First-principles data

With DFT-PBEsol, we obtain for LiSbSe2 (space group Cm) a ⟨dNN⟩ (Sb site, 3-fold coordination) of 2.715 angstrom. With DFT-PBEsol, we obtain for SiGe5Sb8 (space group Pm) a ⟨dNN⟩ (Sb site, 3-fold coordination) of 2.709 angstrom.